GGA-PBE predicts that AuBiNb₂O₆ (Pmm2, no. 25) (remark: doubtful: it includes the strain energy of another functional's geometry) has a ΔEf of -1.85 eV/atom.
LAK gives BaSnO₂ (Cmc2₁, no. 36) (remark: doubtful: it includes the strain energy of another functional's geometry) a ΔEf of -2.07 eV/atom.
GGA-PBEsol predicts that TlAlSSe (P4/mmm, no. 123) (remark: doubtful: it includes the strain energy of another functional's geometry) has a ΔEf of -0.29 eV/atom.
GGA-PBE gives BaIn2Si2O8 (P-3) (remark: doubtful: it includes the strain energy of another functional's geometry) a ΔEf of -2.35 eV/atom.
GGA-PBE predicts that KLuIrO4 (I4mm) (remark: doubtful: it includes the strain energy of another functional's geometry) has a ΔEf of -1.64 eV/atom.
PW91 predicts that KLaSn₂S₆ (P4/mmm, no. 123) has a ΔEf of -0.89 eV/atom.
MACE-MPA-0 (machine-learned potential) gives RuTiSi₄ (R-3m, no. 166) a ΔEf of -0.31 eV/atom.
RPBE gives ordered In₀.₄Ga₀.₄Al₀.₂Sb (R3m, no. 160) (remark: doubtful: it includes the strain energy of another functional's geometry) a ΔEf of -0.13 eV/atom.
SevenNet-l3i5 (machine-learned potential) gives Sn3HfZr2O9 (Cmmm) a ΔEf of -2.33 eV/atom.
GGA-PBEsol predicts that Ag₂NiSn (Pmmn, no. 59) has a ΔEf of 0.00 eV/atom.
PBEsol+D3 predicts that ordered Ga₀.₅Al₀.₅N (P3m1, no. 156) (12% unlike-species pairs, P3m1 ordering) (remark: doubtful: it includes the strain energy of another functional's geometry) has a ΔEf of -1.03 eV/atom.
MACE-MPA-0 (machine-learned potential) gives Na₃AlCSe (Ima2, no. 46) a ΔEf of -0.16 eV/atom.
PBE+U gives KNaNiF₅ (C2/m, no. 12) a ΔEf of -2.50 eV/atom.
PET-OMat-S (machine-learned potential) gives rock-salt SrS (Fm-3m) a ΔEf of -2.16 eV/atom. When it is measured, the formation enthalpy is -469 kJ/mol (293 K).
r²SCAN+rVV10 gives alpha-MnSO₄ (FM) (remark: doubtful: it includes the strain energy of another functional's geometry) a ΔEf of -1.84 eV/atom. When MnSO4 (Cmcm) is measured, the formation enthalpy is -254.6 kcal/mol (298 K, evaluated from literature data).
GGA-PBEsol gives RuCo (Cm, no. 8) a ΔEf of 0.16 eV/atom.